{"compound": "gaseous CrCp2", "system": "name: bis(cyclopentadienyl)chromium", "method": "binary-encounter-Bethe (BEB) theory on G0W0 levels//ωB97X-D3(BJ)", "remark": "not checked against measurements", "electron-impact total ionization cross section (TICS) at 50 eV [Å²]": 28.1, "electron-impact total ionization cross section (TICS) at 70 eV [Å²]": 29.5, "electron-impact total ionization cross section (TICS) at 100 eV [Å²]": 28.6, "electron-impact total ionization cross section (TICS) at 200 eV [Å²]": 22.8, "electron-impact total ionization cross section (TICS) at 500 eV [Å²]": 13.5, "electron-impact total ionization cross section (TICS) at 1000 eV [Å²]": 8.25}
{"compound": "gaseous FeH", "system": "name: iron monohydride", "method": "binary-encounter-Bethe (BEB) theory on Hartree-Fock orbitals with an ωB97M-V threshold", "remark": "not checked against measurements; Hartree-Fock's electronic state differs from DFT's, so it's rougher", "electron-impact total ionization cross section (TICS) at 50 eV [Å²]": 4.80, "electron-impact total ionization cross section (TICS) at 70 eV [Å²]": 4.76, "electron-impact total ionization cross section (TICS) at 100 eV [Å²]": 4.50, "electron-impact total ionization cross section (TICS) at 200 eV [Å²]": 3.61}
{"compound": "gaseous TaS", "system": "name: tantalum monosulfide", "method": "binary-encounter-Bethe (BEB) theory on G0W0 levels//ωB97X-D3(BJ)", "remark": "not checked against measurements; a ground state's spin is unsure", "electron-impact total ionization cross section (TICS) at 50 eV [Å²]": 10.9, "electron-impact total ionization cross section (TICS) at 70 eV [Å²]": 10.7, "electron-impact total ionization cross section (TICS) at 100 eV [Å²]": 9.78, "electron-impact total ionization cross section (TICS) at 200 eV [Å²]": 7.19, "electron-impact total ionization cross section (TICS) at 500 eV [Å²]": 4.01, "electron-impact total ionization cross section (TICS) at 1000 eV [Å²]": 2.38}
{"compound": "gaseous MnCp(CO)(SMe2)", "system": "name: carbonyl(cyclopentadienyl)(dimethyl sulfide)manganese", "method": "binary-encounter-Bethe (BEB) theory on Hartree-Fock orbitals with an ωB97M-V threshold", "remark": "not checked against measurements", "electron-impact total ionization cross section (TICS) at 50 eV [Å²]": 23.3, "electron-impact total ionization cross section (TICS) at 70 eV [Å²]": 25.1, "electron-impact total ionization cross section (TICS) at 100 eV [Å²]": 24.8, "electron-impact total ionization cross section (TICS) at 200 eV [Å²]": 20.3, "electron-impact total ionization cross section (TICS) at 500 eV [Å²]": 12.2, "electron-impact total ionization cross section (TICS) at 1000 eV [Å²]": 7.48}